Computed values

Pt1 Se4 Sn1, 2D sheet, -1.2% uniaxial strain in its plane, at right angles to a shortest lattice vector by LDA → EA 4.85 eV
MoS2, sheet by HSE06 → EA 3.95 eV
Bi2 Sn1 Te4, 2D sheet by LDA → EA 4.47 eV
O5 V2, 2D sheet, -1.5% uniaxial strain along a shortest lattice vector by PBE → EA 6.64 eV
MoO3, sheet by r2SCAN+rVV10 → EA 6.69 eV
B1 Sb1, 2D sheet, +1% biaxial strain in its plane by PBE → EA 4.29 eV
As1 S1 Sb1 Te2, 2D sheet by PBE+SOC → EA 4.33 eV
Ga1 Te1, 2D sheet by PBE+D3 → EA 3.44 eV
Cl3 Cr2 F3, 2D sheet, +2.4% uniaxial strain in its plane, at right angles to a shortest lattice vector by PBE (remark: doubtful) → EA 4.65 eV
Hf6 S10 Se1 Te1, 2D sheet, +1% biaxial strain in its plane by HSE06 → EA 4.76 eV
In1 Te1, 2D sheet, +2% biaxial strain in its plane by PBEsol → EA 4.11 eV
S1 Se1 Sn1, 2D sheet, +0.75% uniaxial strain in its plane, at right angles to a shortest lattice vector by PBE (remark: doubtful) → EA 5.46 eV
Sn2Ge2Se5S3, sheet, +2.4% biaxial strain in its plane by PBEsol (remark: doubtful) → EA 5.75 eV
HfS2, sheet by LDA → EA 5.40 eV
ordered Hf$_{0.5}$Zr$_{0.5}$SnS$_{4}$, 2D sheet, on the lattice of HfZrSn2Se8 by LDA → EA 6.55 eV
GeSSe, sheet by PBE (remark: doubtful) → EA 5.90 eV
Mo1 S1 Se1, 2D sheet by r²SCAN (remark: doubtful) → EA 3.90 eV
S2 W1, 2D sheet, -2% biaxial strain in its plane by HSE06 → EA 3.63 eV
Ga1 Se1, 2D sheet, +1.5% uniaxial strain in its plane, at right angles to a shortest lattice vector by PBE → EA 4.10 eV
W2Se3S, sheet by r²SCAN (remark: doubtful) → EA 3.61 eV
HgGeTe2, sheet, -1.2% biaxial strain in its plane by RPBE (remark: doubtful) → EA 4.89 eV
Ga4Te2SeS, sheet, +2% uniaxial strain along a shortest lattice vector, other dimensions held by HSE06@PBE (remark: doubtful) → EA 3.88 eV
Hf1 Se2, 2D sheet by PBEsol → EA 5.05 eV
ordered InSe$_{0.5}$S$_{0.5}$, 2D sheet, +1.2% biaxial strain in its plane by HSE06@PBE (remark: doubtful) → EA 4.37 eV